Simulation summary

We ran optB88-vdW on rev-vdW-DF2 geometries on an ordered monolayer of the thiol C8H18S (R-SH → RS* + ½ H2, R = octyl) on adsorbate-free Cu(100) surface (1-molecule cell, 3.94 molecules/nm²) (remark: not checked against measurements; without the metal adatoms that real thiolates bind) and found that its grafting energy per molecule from the vapour onto the ungrafted surface (favourable when negative) is -2.27 eV.
We ran BEEF-vdW on rescaled rev-vdW-DF2 geometries on S in place of one Pd atom 2.3 Å below the Pd(111) surface (S relaxes off the site) (remark: the same calculation in rev-vdW-DF2 missed its lab check on pure metals) and found that its substitution energy ΔE_sub (S reservoir: H2S gas minus H2, Pd reservoir: solid Pd) is -0.08 eV and its energy of the impurity at this site relative to the same kind of site 4.5 Å deep (negative means more stable here) is -0.18 eV.
When the reaction Ru(EtCp)2(g) + 14 O2(g) → Ru(s) + 14 CO2(g) + 9 H2(g) is calculated with optB88-vdW//rev-vdW-DF2 (remark: this method missed its lab check, putting depositions too far uphill), the reaction energy (electronic) is -54.68 eV, the Gibbs free energy of reaction at 200 °C and 1 bar partial pressure of each gas is -60.26 eV, the Gibbs free energy of reaction at 300 °C and 1 bar partial pressure of each gas is -61.16 eV and the Gibbs free energy of reaction at 400 °C and 1 bar partial pressure of each gas is -62.09 eV.
We ran CCSD(T)//ωB97X-D3(BJ) on the gas-phase dissociative ionization e⁻ + NHEt → MeCH=NH + H⁺ + 2 e⁻ (parent molecule: ethylaminyl radical) (remark: not checked against measurements) and found that its thermochemical reaction threshold ΔE(0 K) is 14.69 eV.
When Sb interstitial in hydrogenated amorphous silicon carbonitride (a-SiCN:H, 39 at.% H) (in charge state +2, E_F = (E_VBM + E_CBM)/2, averaged over the most favourable site per cell) is calculated with PBEsol on r2SCAN geometries (remark: not checked against measurements; the glass is a bond-switching model), the insertion energy relative to bulk Sb is 4.21 eV and the solution energy relative to an isolated Sb atom is 1.11 eV.
We ran r²SCAN on Sc3As2 (Pnma, No. 62) (relaxed using the r2SCAN functional, b the shortest axis and c the longest) and found that its ballistic-limit conductance per cross-sectional area, current crossing the (001) plane is 0.155 ×10¹⁵ S/m², its ballistic-limit conductance per cross-sectional area, current crossing the (100) plane is 0.131 ×10¹⁵ S/m², its ballistic-limit conductance per cross-sectional area, current crossing the (010) plane is 0.345 ×10¹⁵ S/m², its ballistic-limit conductance per cross-sectional area, current crossing the (110) plane is 0.310 ×10¹⁵ S/m², its ballistic-limit conductance per cross-sectional area, current crossing the (101) plane is 0.143 ×10¹⁵ S/m² and its ballistic-limit conductance per cross-sectional area, current crossing the (011) plane is 0.336 ×10¹⁵ S/m².
We ran PBEsol + Landauer transport on the bcc W(110) / D022 Al3Nb(112) junction (layers bottom-up, 12:3 surface cells, max. strain 1%, close-packed directions parallel) (remark: the same calculation in r2SCAN missed its lab check on sharp joins of pure metals; an idealized interface; sensitive to the cell, as the crystal has few channels) and found that its Sharvin-corrected specific resistance is 9.92 fΩ m², its mean electron reflectivity seen from the lower W is 92.7 %, its average reflection probability of electrons arriving from the overlying Al3Nb is 38.5 % and its conductance per area from the Landauer formula is 0.06609 ×10¹⁵ S/m².
When the elementary step *Al(CH3)3Cl + *WOCl3 → *Al(CH3)2Cl + *WO(CH3)Cl3 on the W(110) surface is calculated with rev-vdW-DF2 (remark: this method missed its lab check; a bond is so stretched that an adsorbate may be little more than its pieces; the barrier may be far too high, as the path may not begin at the reactant's lowest pose; only an estimate, as no saddle converged; further bonds break past the saddle), the activation energy E_a (reference: reactants adsorbed separately) is 3.07 eV.
When Ta(110) with one Ta atom 2.2 Å below the surface replaced by N (N does not stay on-site when relaxed) is calculated with RPBE on rescaled rev-vdW-DF2 geometries (remark: the same calculation in rev-vdW-DF2 missed its lab check on pure metals; metastable, as a structure with a displaced host atom lies over 1 eV lower), the substitutional impurity formation energy (μ_N set by gaseous NH3 minus 3/2 H2, μ_Ta by bulk solid Ta) is 1.13 eV and the energy of the impurity at this site relative to the same kind of site 4.6 Å deep (negative means more stable here) is 0.03 eV.
We ran r2SCAN-D4//ωB97X-D3(BJ) on the gas-phase ion-pair formation e⁻ + Hf(NMe2)(OH) → Hf(NMe2)⁺ + OH⁻ + e⁻ (remark: not checked against measurements) and found that its thermochemical reaction threshold ΔE(0 K) is 9.68 eV.
When the gas-phase reaction AlH2(dmap) → AlH(CH3N(CH3)CH2CH(CH2)O) + H2 (dmap: 1-dimethylamino-2-propoxide) is calculated with RPBE//PBE0-D3(BJ) (remark: not checked against measurements), the enthalpy change for the reaction at 298 K is 111.9 kJ/mol.
When AlHI2* on Al/Co-terminated CoAl(110) is calculated with detailed balance with unit sticking on RPBE//rev-vdW-DF2 (remark: the same calculation in rev-vdW-DF2 missed its lab check on binding energies; an adsorbate has partly split; some starts fell apart, so it may be short-lived), the log10 k_des (s⁻¹) at 200 °C is -4.8, the log10 k_des (s⁻¹) at 300 °C is -0.9 and the log10 k_des (s⁻¹) at 400 °C is 1.7.
We ran rev-vdW-DF2 on CH2 adsorbed on Si-terminated C54-TiSi2(111) and found that its nearest surface Si distance from adsorbate C is 1.88 Å, its nearest surface Ti distance from adsorbate C is 2.39 Å, its nearest surface Ti distance from adsorbate H is 2.10 Å and its longest C-H bond length in the adsorbate is 1.13 Å.
When AlMe2Cl adsorbed on hydroxylated hexagonal La2O3(0001), with 10.0 OH per nm² (intact molecule, surface coverage 0.83 nm^-2) is calculated with r2SCAN+rVV10 (remark: one of several forms of this termination; the surface is metastable, as it has a lower form), the q_ads (Bader, net) is 0.01 e and the adsorption-induced vacuum level shift is 0.89 eV.
We ran GGA-PBEsol on Ga/Sb co-substituted rutile TiO2 (4 Ga and 4 Sb per 8 f.u., each replacing one Ti) (lowest arrangement found, stress-free, space group P-421m, the ideal rutile cell's axes a ≤ b, single domain at 0 K and fixed strain) (remark: the same calculation in r2SCAN+rVV10 missed its lab check; the gap is narrow, which makes responses unsure; undoped rutile TiO2 comes out much too soft) and found that its orientationally averaged static dielectric constant is 13.3, its static relative permittivity along the a axis is 14.5, its static dielectric constant along b is 14.5 and its static permittivity parallel to the c axis is 11.0.
When adsorbed cyclo-CH(CH3)CH2CH2CH2CH2 on the (111) surface of rhodium is calculated with r2SCAN+rVV10//rev-vdW-DF2 (remark: the same calculation in rev-vdW-DF2 missed its lab check on binding energies; the slab's lower magnetic state isn't used), the free energy of adsorption with harmonic vibrational contributions at 200 °C and 10 Pa is 0.21 eV, the free energy of adsorption with harmonic vibrational contributions at 300 °C and 10 Pa is 0.46 eV and the free energy of adsorption with harmonic vibrational contributions at 400 °C and 10 Pa is 0.71 eV.
We ran r2SCAN + Boltzmann transport with a constant relaxation time on LaIrSi3 (I4mm, No. 107) (crystal structure from r2SCAN) (remark: this method missed its lab check on Hall coefficients for a constant mean free path) and found that its ordinary R_H at 295 K (H ∥ a, low-field limit, negative if electron-like) is 1.26 ×10⁻¹⁰ m³/C, its ordinary part of the weak-field Hall coefficient at 295 K for H//c (R_H < 0 if electron-like) is 3.23 ×10⁻¹⁰ m³/C and its 295 K ordinary Hall coeff. (low field, avg. over directions, − for electrons, + for holes) is 1.92 ×10⁻¹⁰ m³/C.
We ran rev-vdW-DF2 on SiCl3OH adsorbed on Si-terminated Mo3Si(110) and found that its nearest surface Mo distance from adsorbate O is 2.47 Å, its intra-adsorbate O–H bond length is 0.98 Å, its intra-adsorbate O–Si bond length is 1.65 Å and its longest Si-Cl bond length in the adsorbate is 2.04 Å.
When an O atom (bonded to 1 In and 2 Ga; 3.15 Å from the defect) at interstitial H (charge -1; as a hydroxyl; nearest metals In at 2.6 Å, In at 2.6 Å, In at 3.2 Å, Ga at 3.3 Å and Zn at 3.7 Å) in amorphous indium gallium zinc oxide with an atomic ratio of In:Ga:Zn = 3:1:1 is calculated with HSE06 on r2SCAN geometries (remark: such values missed their lab check; a learned potential made the glass; metals trap two of the electrons, and in HSE06 such forms are almost never as stable as charge +1), the ¹⁷O quadrupole coupling C_Q (eQV_zz/h) is 4.84 MHz.
We ran HSE06 on r2SCAN geometries on an In atom (bonded to 5 O; to 6 O without the defect; 2.44 Å from the defect) at an O vacancy (charge +2; the missing O was bonded to 3 In; nearest metals In at 1.9 Å, In at 2.3 Å, In at 2.4 Å, In at 3.1 Å and Ga at 3.2 Å) in amorphous In-Ga oxide (In:Ga = 1:1) (remark: such values missed their lab check, which had only other elements; a learned potential made the glass) and found that its ¹¹⁵In nuclear quadrupole coupling constant (C_Q) is -191 MHz.
We ran transition-state theory on rev-vdW-DF2//r2SCAN+rVV10 on the reaction AsH3(g) → AsH2* + H* (dissociative adsorption) at the two atoms of one dimer (bare Si and bare Si) on bare Si(001)-2×1 in a supercell containing four dimers (A = 1.18 nm² per surface cell) (remark: r2SCAN+rVV10 missed its lab check on barriers) and found that its log10 of the rate constant in s⁻¹ from the adsorbed state at 800 °C is 10.3 and its log10 of the rate constant in s⁻¹ from the adsorbed state at 1000 °C is 10.7.
We ran r2SCAN+rVV10 on the reaction N-H* + Ru(EtCp)2 → N-Ru(EtCp)* + EtCpH (Ru(EtCp)2 = bis(ethylcyclopentadienyl)ruthenium) on a-Si3N4 with an areal density of 4.3 per nm² for NH2 and 4.3 per nm² for NH (A = 1.16 nm² per cell) (remark: not checked against measurements; its edge-sharing tetrahedra may be unusually reactive; one patch of a glass that a learned potential made; the slab has a lower form) and found that its ΔE_rxn (separated reactants → adsorbed products) is 1.08 eV, its reaction energy from the separated reactants to the separated products is 1.74 eV and its desorption energy of the gaseous by-product is 0.66 eV.
We ran rev-vdW-DF2 on the loss of one O atom from adsorbed N2O to the Co(0001) surface, leaving N2* and O* and found that its r(N···O) of the scissile bond in the transition structure is 1.44 Å, its magnitude of the imaginary vibrational wavenumber at the saddle point, slab kept rigid is 29 cm-1, its Bader charge on the adsorbate in the transition state (net) is -1.23 e and its ZPVE correction to the forward barrier height is -0.01 eV.
When the gas-phase reaction Li(mmp) → Li + mmp (mmp: 1-methoxy-2-methyl-2-propoxo) is calculated with PBE0-D3(BJ) (remark: not checked against measurements), the enthalpy of bond dissociation at 298 K is 389.8 kJ/mol and the reaction entropy at a temperature of 298 K and a pressure of 1 bar is 130 J/(mol K).